Calculated properties

1. Ca2SnPI3 [P4/mmm]: PET-OMat-S (machine-learned potential) lowest optical phonon at the zone centre (negative if imaginary) -189.3 cm⁻¹
2. SiGe [I-4m2], +3% uniaxial strain along [110]: Tersoff (force field) lowest optical phonon at the zone centre (negative if imaginary) 141.3 cm⁻¹
3. niobium diselenide, atomically thin sheet, on the lattice of MoSe2: GFN1-xTB (tight binding) lowest optical phonon at the zone centre (negative if imaginary) 107.7 cm⁻¹
4. Li₃TaTe₄ (lithium tantalum telluride) [Pm3̄m]: PET-OMat-S (machine-learned potential) lowest optical phonon at the zone centre (negative if imaginary) -43.16 cm⁻¹
5. YPdGe (yttrium palladium germanide) [F4̄3m]: PBE lowest optical phonon at the zone centre (negative if imaginary) 113.0 cm⁻¹
6. ordered Si₀.₅Ge₀.₂₅Sn₀.₂₅ [Pm]: r2SCAN lowest optical phonon at the zone centre (negative if imaginary) 46.78 cm⁻¹
7. Sc₂GaN₃ (scandium gallium nitride) [P3̄m1], -2.25% biaxial strain in the (0001) plane: PBE lowest optical phonon at the zone centre (negative if imaginary) 117.5 cm⁻¹
8. SrGaGeH [P3m1], +2% biaxial strain in the (10-10) plane, other dimensions held: PBE lowest optical phonon at the zone centre (negative if imaginary) 97.98 cm⁻¹